DFT results

At the r2SCAN meta-GGA level, LiCuSe [P4/nmm] shows a volumetric mass density of 4.99 g/cm³ and a cohesive energy of 3.38 eV/atom. At the DFT (PBEsol) level, Y2MgAl3 [R-3m] shows a volumetric mass density of 3.74 g/cm³ and a DOS(EF) of 0.68 per eV per atom. Experimentally, SiO2 (P41212) has a density of 2.3 g/cm³ (cristobalite, tetragonal) and a cohesive energy of 6.377 eV per atom (α-cristobalite, 0 K). According to DFT (PBE), α-cristobalite silicon(IV) oxide [P4_12_12] has a volumetric mass density of 2.17 g/cm³ and a cohesive energy of 6.38 eV/atom. According to DFT (PBE), La2MgO2Se2 [P4_2/nmc] has a volumetric mass density of 5.27 g/cm³, a decomposition energy ΔEd (compound minus competing phases) of 35 meV atom⁻¹ and a cohesive energy of 5.63 eV/atom. According to DFT (PBEsol), PN2H [P212121] has a volumetric mass density of 2.58 g/cm³. In the lab, PbSe (Fm-3m) shows a cohesive energy of 523 kJ/mol, or 2.71 eV per atom (heats of formation). In the lab, PbSe (rock salt, Fm-3m) shows a density of 8.26 g/cm³. According to DFT (PBE), lead monoselenide [C2/m] has a volumetric mass density of 7.26 g/cm³, a decomposition energy ΔEd (compound minus competing phases) of 97 meV atom⁻¹ and a cohesive energy of 3.25 eV/atom. At the r2SCAN meta-GGA level, TbPd6Au [Fm-3m] shows a volumetric mass density of 12.67 g/cm³, a decomposition energy ΔEd (compound minus competing phases) of 1 meV atom⁻¹ and a DOS(EF) of 0.55 per eV per atom. According to r2SCAN meta-GGA, cesium tribromocuprate(II) [Pm-3m] has a volumetric mass density of 5.11 g/cm³, a decomposition energy ΔEd (compound minus competing phases) of 38 meV atom⁻¹, a cohesive energy of 2.79 eV/atom and a DOS(EF) of 0.35 per eV per atom. According to r2SCAN meta-GGA, CaPt3Ge [P4mm] has a volumetric mass density of 12.53 g/cm³, a decomposition energy ΔEd (compound minus competing phases) of -35 meV atom⁻¹, a cohesive energy of 5.44 eV/atom and a DOS(EF) of 0.23 per eV per atom. Experimentally, Gd2O3 (C2/m) has a density of 8.298 g/cm³ (monoclinic). According to r2SCAN meta-GGA, monoclinic gadolinium sesquioxide has a volumetric mass density of 8.32 g/cm³ and a cohesive energy of 7.01 eV/atom. When IrPS (pyrite type) is measured, the density is 9.4 g/cm³ (298 K, X-ray density). According to r2SCAN meta-GGA, IrPS [Pmn2_1] has a volumetric mass density of 9.03 g/cm³ and a cohesive energy of 5.33 eV/atom. Experimentally, AlPO4 (rhombohedral) has a density of 2.56 g/cm³ (298 K). At the r2SCAN meta-GGA level, aluminium orthophosphate [Cmcm] shows a volumetric mass density of 3.50 g/cm³, a decomposition energy ΔEd (compound minus competing phases) of 55 meV atom⁻¹ and a cohesive energy of 5.86 eV/atom. Experimentally, Bi2WO6 (Pca21) has a density of 9.5 g/cm³. According to r2SCAN meta-GGA, bismuth tungsten oxide [Fmm2] has a volumetric mass density of 9.22 g/cm³, a decomposition energy ΔEd (compound minus competing phases) of 10 meV atom⁻¹ and a cohesive energy of 5.12 eV/atom. According to r2SCAN meta-GGA, Ca2CoNbO6 [P2_1/c] has a volumetric mass density of 4.96 g/cm³, a decomposition energy ΔEd (compound minus competing phases) of 20 meV atom⁻¹ and a cohesive energy of 5.99 eV/atom. According to DFT (PBE), MnNi2 [Fd-3m] has a volumetric mass density of 7.89 g/cm³, a decomposition energy ΔEd (compound minus competing phases) of 96 meV atom⁻¹, a cohesive energy of 4.50 eV/atom and a DOS(EF) of 1.17 per eV per atom. At the DFT (PBE) level, L10-ordered MnGa shows a volumetric mass density of 7.71 g/cm³, a decomposition energy ΔEd (compound minus competing phases) of 10 meV atom⁻¹, a cohesive energy of 3.37 eV/atom and a DOS(EF) of 0.47 per eV per atom. At the r2SCAN meta-GGA level, Co5O8 [F-43m] shows a volumetric mass density of 5.58 g/cm³, a cohesive energy of 4.78 eV/atom and a DOS(EF) of 0.752 per eV per atom. At the DFT-LDA level, Ti4TaTc4 [I4mm] shows a volumetric mass density of 9.74 g/cm³ and a DOS(EF) of 0.85 per eV per atom. According to r2SCAN meta-GGA, NaSnCl3 [R3m] has a volumetric mass density of 2.48 g/cm³, a decomposition energy ΔEd (compound minus competing phases) of 27 meV atom⁻¹ and a cohesive energy of 3.15 eV/atom. According to r2SCAN+rVV10, PbBrCl [Imma] has a volumetric mass density of 5.85 g/cm³ and a cohesive energy of 3.18 eV/atom. At the r2SCAN meta-GGA level, ZrTi2O [Cmmm] shows a volumetric mass density of 5.69 g/cm³, a decomposition energy ΔEd (compound minus competing phases) of -33 meV atom⁻¹, a cohesive energy of 6.03 eV/atom and a DOS(EF) of 0.57 per eV per atom. According to r2SCAN+U, LiNiMn2F7 [P-1] has a volumetric mass density of 3.96 g/cm³ and a decomposition energy ΔEd (compound minus competing phases) of 25 meV atom⁻¹. At the DFT (PBE) level, Zr2TaC2H2 [R-3m] shows a volumetric mass density of 8.58 g/cm³, a decomposition energy ΔEd (compound minus competing phases) of -57 meV atom⁻¹, a cohesive energy of 6.57 eV/atom and a DOS(EF) of 0.26 per eV per atom. According to r2SCAN+rVV10, CaNi2GeAs [P4/nmm] has a volumetric mass density of 6.29 g/cm³, a decomposition energy ΔEd (compound minus competing phases) of 22 meV atom⁻¹, a cohesive energy of 4.50 eV/atom and a DOS(EF) of 0.61 per eV per atom. At the r2SCAN+rVV10 level, Al(OH)F2·H2O [P-1] shows a volumetric mass density of 2.47 g/cm³, a decomposition energy ΔEd (compound minus competing phases) of 58 meV atom⁻¹ and a cohesive energy of 4.50 eV/atom. According to r2SCAN meta-GGA, CsBiHf2O6 [Pmm2] has a volumetric mass density of 9.01 g/cm³, a decomposition energy ΔEd (compound minus competing phases) of 56 meV atom⁻¹ and a cohesive energy of 6.08 eV/atom. According to r2SCAN meta-GGA, RbInGa2 [Imm2] has a volumetric mass density of 4.96 g/cm³, a decomposition energy ΔEd (compound minus competing phases) of 41 meV atom⁻¹, a cohesive energy of 2.40 eV/atom and a DOS(EF) of 0.00 per eV per atom. At the r2SCAN meta-GGA level, MgPdHg [P-3m1] shows a volumetric mass density of 10.44 g/cm³, a cohesive energy of 2.48 eV/atom and a DOS(EF) of 0.30 per eV per atom. At the r2SCAN+U+rVV10 level, LuCrF5 [C2/c] shows a volumetric mass density of 4.87 g/cm³ and a decomposition energy ΔEd (compound minus competing phases) of 123 meV atom⁻¹. At the DFT (PBE) level, TlSmS2 [R-3m] shows a volumetric mass density of 6.27 g/cm³ and a decomposition energy ΔEd (compound minus competing phases) of -47 meV atom⁻¹. According to r2SCAN+rVV10, AgAuSe [Fddd] has a volumetric mass density of 9.45 g/cm³, a decomposition energy ΔEd (compound minus competing phases) of 66 meV atom⁻¹ and a cohesive energy of 3.27 eV/atom. As measured, Fe5Si3 (P63/mcm) has a density of 6.55 g/cm³ (hexagonal). According to r2SCAN meta-GGA, eta-Fe5Si3 has a volumetric mass density of 6.61 g/cm³, a decomposition energy ΔEd (compound minus competing phases) of -2 meV atom⁻¹, a cohesive energy of 4.91 eV/atom and a DOS(EF) of 0.56 per eV per atom.